{"formula": "periclase (magnesium oxide)", "case": "Li–vacancy defect pair (Li_Mg–V_O), charge 0, spin 1/2, about C4v symmetry, nucleus: O with 6 Mg at 2.09 to 2.13 Å, 2.09 Å from the atom with the most spin, mean of 4 alike", "xc": "PBEsol on HSE06 geometries", "¹⁷O isotropic hyperfine coupling constant [MHz]": -18.6, "¹⁷O anisotropic HFCC A_aniso (A∥ = A_iso + 2A_aniso) [MHz]": -3.16, "e²qQ/h for ¹⁷O [MHz]": -0.52, "spin density integrated over the atom's Voronoi cell [electrons]": 0.023}
{"formula": "monoclinic zirconia", "case": "F–Ga defect pair (F_O–Ga_Zr), charge -1, spin 1/2, on the O site with 3 Zr at a mean 2.09 Å, about C1 symmetry, nucleus: O with 2 Zr at 2.03 to 2.06 Å and 1 Ga at 2.07 Å, 2.07 Å from the atom with the most spin", "xc": "PBEsol on HSE06 geometries", "remark": "this charge is never the stable one", "¹⁷O isotropic hyperfine coupling constant [MHz]": -30.9, "¹⁷O anisotropic HFCC A_aniso (A∥ = A_iso + 2A_aniso) [MHz]": -5.45, "e²qQ/h for ¹⁷O [MHz]": -1.35, "spin density integrated over the atom's Voronoi cell [electrons]": 0.043}
{"formula": "α-Al2O3", "sg": "R-3c", "case": "Cr on Al's site, charge -1, spin 2, about C1 symmetry, nucleus: O with 3 Al at 1.81 to 1.93 Å and 1 Cr at 2.17 Å, 2.17 Å from the atom with the most spin", "xc": "DD-PBE0 on HSE06 geometries", "¹⁷O isotropic hyperfine coupling constant [MHz]": -7.93, "¹⁷O anisotropic HFCC A_aniso (A∥ = A_iso + 2A_aniso) [MHz]": -1.05, "e²qQ/h for ¹⁷O [MHz]": 2.69, "spin density integrated over the atom's Voronoi cell [electrons]": 0.043}
{"formula": "alpha-quartz silica", "case": "N–Li defect pair (N_O–Liᵢ), charge -1, spin 1/2, about C1 symmetry, nucleus: O with 2 Si at 1.61 to 1.63 Å, 3.29 Å from the atom with the most spin", "xc": "DFT-HSE06", "remark": "this charge is never the stable one", "¹⁷O isotropic hyperfine coupling constant [MHz]": -16.8, "¹⁷O anisotropic HFCC A_aniso (A∥ = A_iso + 2A_aniso) [MHz]": -2.24, "e²qQ/h for ¹⁷O [MHz]": -5.62, "quadrupole asymmetry parameter": 0.16, "spin density integrated over the atom's Voronoi cell [electrons]": 0.028, "s-orbital spin population in the atom's PAW sphere [electrons]": 0.002}
{"formula": "monoclinic hafnium oxide", "case": "Sr–W defect pair (Sr_Hf–W_Hf), charge -2, spin 1, about C1 symmetry, nucleus: O with 1 W at 1.97 Å, 1 Hf at 2.00 Å and 1 Sr at 2.43 Å, 1.97 Å from the atom with the most spin", "xc": "r²SCAN on HSE06 geometries", "remark": "in a test radical the isotropic part was over 25% off the all-electron value", "¹⁷O isotropic hyperfine coupling constant [MHz]": -2.69, "¹⁷O anisotropic HFCC A_aniso (A∥ = A_iso + 2A_aniso) [MHz]": -2.56}
{"formula": "rutile SnO2", "sg": "P42/mnm", "case": "C on O's site, charge +3, spin 1/2, about C1 symmetry, nucleus: O with 3 Sn at 2.04 to 2.06 Å, 2.67 Å from the atom with the most spin", "xc": "DFT-HSE06", "remark": "this charge is never the stable one; a lower, rearranged state exists", "¹⁷O isotropic hyperfine coupling constant [MHz]": -20.0, "¹⁷O anisotropic HFCC A_aniso (A∥ = A_iso + 2A_aniso) [MHz]": -8.48, "e²qQ/h for ¹⁷O [MHz]": 6.73, "quadrupole asymmetry parameter": 0.15, "spin density integrated over the atom's Voronoi cell [electrons]": 0.050, "s-orbital spin population in the atom's PAW sphere [electrons]": 0.003}
{"formula": "HZO", "sg": "Pc", "case": "La–W defect pair (La_Zr–W_Hf), polar orthorhombic phase, Hf and Zr in alternate (001) planes, charge -3, spin 1, about C1 symmetry, nucleus: O with 2 Zr at 2.14 to 2.22 Å, 1 W at 2.21 Å and 1 Hf at 2.24 Å, 2.21 Å from the atom with the most spin", "xc": "r²SCAN on HSE06 geometries", "remark": "in a test radical the isotropic part was over 25% off the all-electron value", "¹⁷O isotropic hyperfine coupling constant [MHz]": -7.25, "¹⁷O anisotropic HFCC A_aniso (A∥ = A_iso + 2A_aniso) [MHz]": 1.90}
{"formula": "ZrSiO4", "sg": "I41/amd", "case": "P on Si's site, charge -2, spin 1/2, about C1 symmetry, nucleus: O with 1 Si at 1.67 Å and 2 Zr at 2.12 to 2.14 Å, 2.72 Å from the atom with the most spin", "xc": "r²SCAN on HSE06 geometries", "remark": "this charge is never the stable one; in a test radical the isotropic part was over 25% off the all-electron value", "¹⁷O isotropic hyperfine coupling constant [MHz]": -16.0, "¹⁷O anisotropic HFCC A_aniso (A∥ = A_iso + 2A_aniso) [MHz]": -1.54}
{"formula": "β-gallium oxide", "sg": "C2/m", "case": "Zn–H defect pair (Zn_Ga–Hᵢ), charge +1, spin 1/2, on the Ga site with 4 O at a mean 1.84 Å, about C1 symmetry, nucleus: O with 2 Ga at 1.91 to 2.04 Å and 1 Zn at 2.01 Å, with the most spin", "xc": "DFT-HSE06", "¹⁷O isotropic hyperfine coupling constant [MHz]": -67.3, "¹⁷O anisotropic HFCC A_aniso (A∥ = A_iso + 2A_aniso) [MHz]": -114, "e²qQ/h for ¹⁷O [MHz]": -10.1, "quadrupole asymmetry parameter": 0.29, "spin density integrated over the atom's Voronoi cell [electrons]": 0.737, "s-orbital spin population in the atom's PAW sphere [electrons]": 0.014}
{"formula": "cubic indium oxide", "case": "Al–Mo defect pair (Al_In–Mo_In), charge +2, spin 1/2, on the In site with 6 O at a mean 2.18 Å and the In site with 6 O at a mean 2.19 Å, about C1 symmetry, nucleus: O with 1 Mo at 1.94 Å and 3 In at 2.28 to 2.38 Å, 1.94 Å from the atom with the most spin", "xc": "DD-PBE0 on HSE06 geometries", "¹⁷O isotropic hyperfine coupling constant [MHz]": -1.77, "¹⁷O anisotropic HFCC A_aniso (A∥ = A_iso + 2A_aniso) [MHz]": -7.58, "e²qQ/h for ¹⁷O [MHz]": 2.41, "spin density integrated over the atom's Voronoi cell [electrons]": 0.048}
{"formula": "B4 zinc oxide", "case": "Ag–N defect pair (Ag_Zn–N_O), charge +3, spin 1/2, about Cs symmetry, nucleus: O with 1 N at 1.23 Å, 1.23 Å from the atom with the most spin", "xc": "DFT-HSE06", "¹⁷O isotropic hyperfine coupling constant [MHz]": -33.0, "¹⁷O anisotropic HFCC A_aniso (A∥ = A_iso + 2A_aniso) [MHz]": -41.6, "e²qQ/h for ¹⁷O [MHz]": -6.65, "quadrupole asymmetry parameter": 0.36, "spin density integrated over the atom's Voronoi cell [electrons]": 0.360, "s-orbital spin population in the atom's PAW sphere [electrons]": 0.005}
{"formula": "zircon-type hafnium silicate", "case": "P–P defect pair (P_Si–P_Si), charge +1, spin 1/2, about C1 symmetry, nucleus: O with 1 P at 1.61 Å and 2 Hf at 2.23 to 2.28 Å, 1.61 Å from the atom with the most spin", "xc": "DD-PBE0 on HSE06 geometries", "remark": "this charge is never the stable one", "¹⁷O isotropic hyperfine coupling constant [MHz]": -16.4, "¹⁷O anisotropic HFCC A_aniso (A∥ = A_iso + 2A_aniso) [MHz]": -3.96, "e²qQ/h for ¹⁷O [MHz]": -5.94, "spin density integrated over the atom's Voronoi cell [electrons]": 0.023}
{"formula": "hexagonal lanthanum oxide", "case": "Hf–Zr defect pair (Hf_La–Zr_La), charge +1, spin 1/2, about Cs symmetry, nucleus: O with 1 Zr at 2.05 Å and 3 La at 2.44 to 2.80 Å, part of the defect, 2.05 Å from the atom with the most spin", "xc": "DD-PBE0 on HSE06 geometries", "remark": "this charge is never the stable one", "¹⁷O isotropic hyperfine coupling constant [MHz]": -10.7, "¹⁷O anisotropic HFCC A_aniso (A∥ = A_iso + 2A_aniso) [MHz]": -1.46, "e²qQ/h for ¹⁷O [MHz]": 0.82, "spin density integrated over the atom's Voronoi cell [electrons]": 0.013}
{"formula": "rutile GeO2", "sg": "P42/mnm", "case": "Mn on Ge's site, charge -1, spin 2, about D2h symmetry, nucleus: O with 2 Ge at 1.81 Å and 1 Mn at 2.04 Å, 2.04 Å from the atom with the most spin, mean of 2 alike", "xc": "PBEsol on HSE06 geometries", "¹⁷O isotropic hyperfine coupling constant [MHz]": -27.9, "¹⁷O anisotropic HFCC A_aniso (A∥ = A_iso + 2A_aniso) [MHz]": -0.69, "e²qQ/h for ¹⁷O [MHz]": 6.91, "spin density integrated over the atom's Voronoi cell [electrons]": 0.055}